DFT results

r2SCAN run on CeRhCd [Cmcm] finished: cell volume per atom = 22.1 Å^3/atom
r2SCAN run on Sc2C [R-3m] finished: formation energy per atom = -0.58 eV atom⁻¹
r2SCAN run on rubidium tetratitanate [C2/m] finished: crystallographic density D_x = 4.01 g/cm^3, formation energy with respect to competing phases = -7 meV atom⁻¹, atomization energy per atom = 6.16 eV atom⁻¹
r2SCAN run on SrZrTeO6 [P312] finished: ε(0) = 11.2
the study of a defect (r2SCAN+rVV10, against HSE06's band edges) run on Bi2GeS4 [R-3m], interstitial C finished: ΔE_f of the defect at midgap under optimal growth conditions for its formation = 1.31 eV, midgap interstitial formation energy E_form relative to the elemental phase = 1.31 eV
r2SCAN+rVV10 run on pentavanadium octasulfide [C2/m] finished: cell volume per atom = 17.1 Å^3/atom
r2SCAN+rVV10 run on rocksalt praseodymium monobismuthide finished: mean formation energy of a set of vacancies = 2.95 eV
r2SCAN+U+rVV10 run on Ni2SiO4 [Pnma] finished: magnetic moment per atom = 0.00 μB per atom